Task: estimate the DFT-PBE result for K6TaNbO16 (C2) (-3% biaxial strain in the (001) plane).
Answer: lattice constant a 10.31 Å, lattice constant b 6.693 Å, unit cell dimension c 10.93 Å, density 3.405 g/cm3, mean nearest-neighbour (NN) spacing 1.845 Å and shortest bond length from Ta to its first coordination sphere 2.016 Å

Q: What does DFT-PBEsol give for PdNi5Sn2 (Pmm2) (+6.75% shear strain between [100] and [010])?
A: The near-Fermi-level density of states (DOS, window half-width ≈ 0.2 eV) is 0.663 states/eV per atom.